Computed values

The (010) surface of MgPd3P (space group P21/m) (3.9 Å film) was studied in r2SCAN+rVV10, where its density of states N(E) averaged over approximately EF ± 0.2 eV equals 0.377 states/eV per atom.
Within DFT-LDA, the (110) surface of Pb2SeTe (space group P2/m) (11.5 Å film) is found to have a conduction band minimum below the vacuum level of 4.38 eV.
Within DFT (PBEsol), YInIr2O7 (space group Imma) is found to have a D_calc of 9.161 g cm⁻³, a mean nearest-neighbour distance of 2.022 angstrom, a cell parameter a of 7.002 angstrom, a cell length b of 7.220 angstrom, a unit-cell parameter c of 10.04 angstrom and an avg. distance from Y to its 8 NNs of 2.379 angstrom.
Within r2SCAN+SOC, a (10-10)-oriented MgScPt surface (space group P-62m) (slab thickness = 12.3 Å) is found to have a density of states N(E) averaged over approximately EF ± 0.2 eV of 0.722 states/eV per atom.
Within SCAN+rVV10, a Pb_{Bi} center in AgBiF4 (space group I41md) (site fraction 1/4) is found to have a theoretical widest gap in the density of states around EF of 2.940 eV and a theoretical E_LUMO − E_HOMO of 0.000 eV.
Within r2SCAN+rVV10, the (100) surface of Cd3Zn2S3Se2 (space group Imm2) (6.0 Å film) is found to have a conduction band minimum below the vacuum level of 3.92 eV.
A Cd_{Au} center in Nb2AuC (space group R-3m) (site fraction 1/7) was studied in r2SCAN+D3(BJ)-ATM, where its density of states N(E) averaged over approximately EF ± 0.4 eV equals 0.510 states/eV per atom.
a (010)-oriented V2Ru surface (space group Cmcm) (slab thickness = 12.6 Å) was studied in r2SCAN meta-GGA, where its density of states N(E) averaged over approximately EF ± 0.2 eV equals 0.819 states/eV per atom.